With HSE06, we obtain for a substitutional Sn impurity at the Mg site in magnesium oxide (MgO) (net spin 1 μB at charge +1 and 0 μB at charge 0) (remark: one charge is never the lowest (negative U)) an offset ΔQ of the potential energy curve minima for charge states +1 and 0 of 1.24 amu^½ Å and a peak atomic displacement for the +1/0 charge-state pair of 0.11 angstrom.
Calculations on a Ga-on-Sb antisite in gallium antimonide (GaSb) (net spin 1 μB at charge -1 and 0 μB at charge -2) with HISS yield an offset ΔQ of the potential energy curve minima for charge states -1 and -2 of 2.19 amu^½ Å and a peak atomic displacement for the -1/-2 charge-state pair of 0.10 angstrom.
Calculations on a missing O atom complexed with a substitutional C impurity at the O site in alpha-quartz silica (net spin 1 μB at charge +1 and 2 μB at charge 0) with HSE06 (remark: the spin is unsure) yield an offset ΔQ of the potential energy curve minima for charge states +1 and 0 of 3.62 amu^½ Å and a peak atomic displacement for the +1/0 charge-state pair of 0.59 angstrom.
With HISS, we obtain for a substitutional Au impurity at the Zn site in zinc blende ZnS (net spin 2 μB at charge +1 and 1 μB at charge 0) an offset ΔQ of the potential energy curve minima for charge states +1 and 0 of 2.14 amu^½ Å and a peak atomic displacement for the +1/0 charge-state pair of 0.09 angstrom.
Calculations on C on O's site next to a vacancy of O in monoclinic HfO2 (space group P21/c) (on the O site with 4 Hf neighbours at a mean 2.20 Å and the O site with 3 Hf neighbours at a mean 2.08 Å, net spin 0 μB at charge 0 and 1 μB at charge -1) with DD-r²SCAN yield an offset ΔQ of the potential energy curve minima for charge states 0 and -1 of 3.33 amu^½ Å and a peak atomic displacement for the 0/-1 charge-state pair of 0.16 angstrom.
With r²SCAN, we obtain for a substitutional N impurity at the O site in tetragonal germania (net spin 1 μB at charge +4 and 0 μB at charge +3, in a metastable form at charge +3) (remark: it has rearranged away from the named sites; the same atoms are lower as another defect; one charge is never the lowest (negative U); one charge would lose its carrier to a band) an offset ΔQ of the potential energy curve minima for charge states +4 and +3 of 2.41 amu^½ Å and a peak atomic displacement for the +4/+3 charge-state pair of 0.22 angstrom.
Calculations on Sb on Zn's site in ZnTe (space group F-43m) (net spin 1 μB at charge +2 and 0 μB at charge +1) with HSE06 yield an offset ΔQ of the potential energy curve minima for charge states +2 and +1 of 2.38 amu^½ Å and a peak atomic displacement for the +2/+1 charge-state pair of 0.08 angstrom.
With DD-r²SCAN, we obtain for a missing Al atom complexed with a substitutional Ca impurity at the Al site in aluminum nitride (AlN) (net spin 2 μB at charge -2 and 1 μB at charge -3, in a metastable form at charge -2) (remark: the pair isn't bound at some charges) an offset ΔQ of the potential energy curve minima for charge states -2 and -3 of 1.30 amu^½ Å and a peak atomic displacement for the -2/-3 charge-state pair of 0.12 angstrom.
With DD-r²SCAN, we obtain for a H interstitial defect complexed with a substitutional O impurity at the C site in 4H-silicon carbide (space group P63mc, hexagonal) (on the quasi-cubic site of C, net spin 1 μB at charge 0 and 0 μB at charge -1, in a metastable form at charge 0) an offset ΔQ of the potential energy curve minima for charge states 0 and -1 of 5.47 amu^½ Å and a peak atomic displacement for the 0/-1 charge-state pair of 0.95 angstrom.
With HSE06, we obtain for an O interstitial defect complexed with N on a lattice site in silicon (Si) (net spin 0 μB at charge +1 and 1 μB at charge 0) an offset ΔQ of the potential energy curve minima for charge states +1 and 0 of 4.94 amu^½ Å and a peak atomic displacement for the +1/0 charge-state pair of 0.61 angstrom.
With HISS, we obtain for S on C's site in C (space group Fd-3m) (net spin 0 μB at charge 0 and 1 μB at charge -1) an offset ΔQ of the potential energy curve minima for charge states 0 and -1 of 0.70 amu^½ Å and a peak atomic displacement for the 0/-1 charge-state pair of 0.10 angstrom.
Calculations on Rh on Hf's site in HfZrO4 (space group Pc) (net spin 0 μB at charge -3 and 1 μB at charge -4, in a metastable form at charge -3) with r²SCAN (remark: it has rearranged away from the named sites; one charge is never the lowest (negative U)) yield an offset ΔQ of the potential energy curve minima for charge states -3 and -4 of 4.37 amu^½ Å and a peak atomic displacement for the -3/-4 charge-state pair of 0.54 angstrom.
With HISS, we obtain for a substitutional Cl impurity at the P site in gallium phosphide (GaP) (net spin 0 μB at charge +2 and 1 μB at charge +1) (remark: one charge is never the lowest (negative U)) an offset ΔQ of the potential energy curve minima for charge states +2 and +1 of 0.69 amu^½ Å and a peak atomic displacement for the +2/+1 charge-state pair of 0.04 angstrom.
With HSE06, we obtain for interstitial H near the interface of HfO2 on GaN(0001) (0.1 Å into the GaN from interface 2, the N face, (000-1), of GaN against HfO2, bonded to 1 N at charge +1, bonded to 2 Hf at charge -1) (remark: one site in one model; this method missed its lab check; includes rebonding) a total mass-weighted displacement, +1/-1 of 16.7 amu^½ Å.
Calculations on Zn on Si's site near the interface of amorphous SiO2 on amorphous InGaZnO4 (1.1 Å into the amorphous SiO2 from interface 1, at a site bonded to 4 O) with HSE06 (remark: one site in one model; includes a wider rearrangement of the stack; involves a charge at which the stack's own anions bond to each other; not converged with the cell's size; this method missed its lab check; includes rebonding) yield a total mass-weighted displacement, 0/-2 of 24.5 amu^½ Å.
Calculations on the O interstitial at SiO2/4H-SiC interfaces on the two polar faces (0.3 Å into the 4H-SiC from interface 1, the Si face, (0001), of 4H-SiC against SiO2, bonded to 1 C + 1 Si at charge 0, bonded to 4 Si at charge -2) with HSE06 (remark: one site in one model; one charge is only metastable; its depth differs with its charge; this method missed its lab check; includes rebonding) yield a total mass-weighted displacement, 0/-2 of 17.1 amu^½ Å.